Task: estimate the r²SCAN+rVV10 with HSE06 band edges result for a C dopant on an O site (CO) in triclinic Sn<sub>2</sub>(SO<sub>4</sub>)<sub>3</sub> in P-1 (on the 2i (0.31, 0.77, 0.03) site) (remark: further charges may be stable).
Answer: transition level above valence band (-1/-2) 2.65 eV and transition level below conduction band (-1/-2) 1.97 eV